With r2SCAN+U, we obtain for Y$_2$MgVO$_6$ (R$\bar{3}$) a theoretical band gap of 1.18 eV.